Simulation summary

Formula	Space group	experimental value	Method	Remark	Result
NaOCN	Fdd2	-	PBE	-	E_form -0.9 eV/atom
ordered Hf0.5Zr0.5O	P-6	-	r2SCAN	-	E_form -2.8 eV/atom
B20 FeSi	-	FeSi (phase not stated): saturation moment per atom = 0.1 μB (5 K, disordered alloy, per Fe atom, magnetisation measurements)	r2SCAN	the magnetic order is undecided	magnetic moment 0.0 μ_B/atom
perovskite CaZrS3	-	-	r2SCAN	-	calculated density 3.39 g/cm3; decomposition energy ΔEd (compound minus competing phases) 29 meV/atom; cohesive energy 5.36 eV/atom
LaNi3Ga2 intermetallic	P6/mmm	-	r2SCAN	-	cell volume per atom 16 Å³/atom
YHBr	R-3m	-	rev-vdW-DF2	-	E_form -1.3 eV/atom
ordered Hg0.75Zn0.25Br	C2/m	-	r2SCAN+D4	-	E_form -0.6 eV/atom
BaAgSeF	Cmme	-	HSE06	-	magnetic moment 0.0 μ_B/atom
barium titanium rhenium oxide (Ba4TiReO8)	Cmmm	-	r2SCAN	-	calculated bandgap energy 1.2 eV
Mn4Ni9Ge3	Pm-3m	-	r2SCAN+rVV10	-	maximum atomic magnetic moment μ_max 3.65 Bohr magnetons; saturation magnetization 1.16 T; abs((N_↑ − N_↓)/(N_↑ + N_↓)) at EF 50 %; energy change from FM to the most stable non-FM ordering 17 meV per magnetic atom
lithium bismuth bromide (LiBiBr6)	R-3	-	r2SCAN+rVV10	-	E_form -0.7 eV/atom
yttrium cobalt germanide (Y3CoGe7)	Amm2	-	r2SCAN	-	cell volume per atom 19 Å³/atom